Simulation summary

Crystal  Symmetry  Case  Theory  Result
rhombohedral Co-Fe compound CoFe6  R-3m  with the lattice vectors of CoCu6  DFT (PBEsol)  average nearest-neighbor distance ⟨dNN⟩ 2.484 angstrom; avg. NN distance at the Fe site (12 neighbors) 2.516 angstrom
Ag5SbSe4  C2/m  on the lattice of Ag5SbTe4  r2SCAN meta-GGA  average nearest-neighbor distance ⟨dNN⟩ 2.677 angstrom; avg. NN distance at the Se site (6 neighbors) 2.951 angstrom
monoclinic In3AsS3  Cm  under biaxial strain of -2.25% in the (010) plane, other dimensions fixed  HSE06 hybrid DFT  average nearest-neighbor distance ⟨dNN⟩ 2.456 angstrom; distance from arsenic to the closest atom in its first coordination shell 2.567 angstrom; longest As–neighbour distance in the first coordination sphere 2.600 angstrom
trigonal ordered Al0.5Ga0.5N  P3m1  uniaxial [0001] strain of +2.4%, laterally clamped  DFT (PBEsol)  average nearest-neighbor distance ⟨dNN⟩ 1.925 angstrom; distance from nitrogen to the closest atom in its first coordination shell 1.916 angstrom; longest N–neighbour distance in the first coordination sphere 1.989 angstrom
orthorhombic magnesium tin oxide (MgSnO2)  Imma  with the lattice vectors of CdSnO2  HSE06+D3  average nearest-neighbor distance ⟨dNN⟩ 2.074 angstrom; avg. NN distance at the Mg site (4 neighbors) 2.023 angstrom
Co3PtGe4  C2/m  on the lattice of Co3NiGe4  r2SCAN meta-GGA  average nearest-neighbor distance ⟨dNN⟩ 2.367 angstrom; avg. NN distance at the Pt site (10 neighbors) 2.544 angstrom
vanadium aluminum carbide MAX phase  -  under biaxial strain of -2.4% in the (11-20) plane, other dimensions fixed  r2SCAN meta-GGA  average nearest-neighbor distance ⟨dNN⟩ 2.149 angstrom; distance from vanadium to the closest atom in its first coordination shell 1.983 angstrom; longest V–neighbour distance in the first coordination sphere 1.998 angstrom
orthorhombic iron palladium germanide (Fe5Pd6Ge)  Immm  with the lattice vectors of Fe5Ni6Ge  r2SCAN meta-GGA  average nearest-neighbor distance ⟨dNN⟩ 2.472 angstrom; avg. NN distance at the Pd site (12 neighbors) 2.521 angstrom
L10 TiRh  -  shear strain of +1.5% between the [100] and [001] directions  r2SCAN meta-GGA  average nearest-neighbor distance ⟨dNN⟩ 2.675 angstrom; distance from titanium to the closest atom in its first coordination shell 2.675 angstrom; longest Ti–neighbour distance in the first coordination sphere 2.950 angstrom
monoclinic ordered In0.75Ga0.25Te0.25Se0.5S0.25  P2/m  shear strain of +2.25% between the [100] and [010] directions  HSE06+D3  average nearest-neighbor distance ⟨dNN⟩ 2.565 angstrom; distance from sulfur to the closest atom in its first coordination shell 2.416 angstrom; longest S–neighbour distance in the first coordination sphere 2.578 angstrom
monoclinic V-Re compound VRe  P21/m  shear strain of +3% between the [010] and [100] directions  r2SCAN meta-GGA  average nearest-neighbor distance ⟨dNN⟩ 2.561 angstrom; distance from rhenium to the closest atom in its first coordination shell 2.561 angstrom; longest Re–neighbour distance in the first coordination sphere 3.076 angstrom
AgCuBi  I4/mmm  on the lattice of AgCuSn  r2SCAN meta-GGA  average nearest-neighbor distance ⟨dNN⟩ 2.682 angstrom; avg. NN distance at the Bi site (9 neighbors) 2.896 angstrom
Y2C electride  R-3m  +1.12% shear strain between [11-20] and [0001]  r2SCAN meta-GGA  average nearest-neighbor distance ⟨dNN⟩ 2.485 angstrom; distance from carbon to the closest atom in its first coordination shell 2.485 angstrom; longest C–neighbour distance in the first coordination sphere 2.489 angstrom
trigonal Ge2Sn4Se5Te  P3m1  shear strain of +1.5% between the [1-100] and [11-20] directions  r2SCAN meta-GGA  average nearest-neighbor distance ⟨dNN⟩ 2.807 angstrom; distance from tellurium to the closest atom in its first coordination shell 2.828 angstrom; longest Te–neighbour distance in the first coordination sphere 3.389 angstrom
D019 trititanium aluminide  -  under biaxial strain of +2.4% in the (10-10) plane, other dimensions fixed  r2SCAN meta-GGA  average nearest-neighbor distance ⟨dNN⟩ 2.844 angstrom; distance from aluminum to the closest atom in its first coordination shell 2.878 angstrom; longest Al–neighbour distance in the first coordination sphere 2.942 angstrom
monoclinic copper nickel tin oxide (Cu2NiSnO4)  P2/m  up-up-down-down spin configuration  DFT (PBEsol)  average nearest-neighbor distance ⟨dNN⟩ 1.881 angstrom
C14H10In2Cl4O4  P-1  on the lattice of C14H10Al2Cl4O4  r2SCAN+D3(BJ)  average nearest-neighbor distance ⟨dNN⟩ 1.346 angstrom; avg. NN distance at the In site (2 neighbors) 2.230 angstrom
rhombohedral NdMgPO  R-3m  under biaxial strain of +1.6% in the (11-20) plane, other dimensions fixed  DFT (PBEsol)  average nearest-neighbor distance ⟨dNN⟩ 2.396 angstrom; distance from magnesium to the closest atom in its first coordination shell 2.493 angstrom; longest Mg–neighbour distance in the first coordination sphere 3.035 angstrom
rhombohedral Ta-Nb-Ir compound Ta3Nb4Ir6  R-3m  with the lattice vectors of Ta3Nb4Co6  r2SCAN meta-GGA  average nearest-neighbor distance ⟨dNN⟩ 2.506 angstrom; avg. NN distance at the Ir site (12 neighbors) 2.660 angstrom
tetragonal calcium scandium telluride (CaSc2Te4)  I422  with the lattice vectors of CaAl2Te4  HSE06 hybrid DFT  average nearest-neighbor distance ⟨dNN⟩ 2.850 angstrom; avg. NN distance at the Sc site (4 neighbors) 2.760 angstrom
CoFe2Ni9  P4/mmm  on the lattice of CoPd2Ni9  DFT (PBEsol)  average nearest-neighbor distance ⟨dNN⟩ 2.503 angstrom; avg. NN distance at the Fe site (12 neighbors) 2.510 angstrom
monoclinic CaSiP2O8  C2/c  uniaxial [001] strain of -3.6%, laterally clamped  r2SCAN meta-GGA  average nearest-neighbor distance ⟨dNN⟩ 1.607 angstrom; distance from phosphorus to the closest atom in its first coordination shell 1.499 angstrom; longest P–neighbour distance in the first coordination sphere 1.548 angstrom
rhombohedral ordered Hg0.5Cd0.5Se0.5Te0.5  R3m  with the lattice vectors of HgMgSeTe  r2SCAN meta-GGA  average nearest-neighbor distance ⟨dNN⟩ 2.681 angstrom; avg. NN distance at the Cd site (4 neighbors) 2.737 angstrom
rhombohedral bismuth ferrite  R3c  shear strain of +3.6% between the [0001] and [11-20] directions  HSE06 hybrid DFT  average nearest-neighbor distance ⟨dNN⟩ 1.993 angstrom; distance from bismuth to the closest atom in its first coordination shell 2.204 angstrom; longest Bi–neighbour distance in the first coordination sphere 2.646 angstrom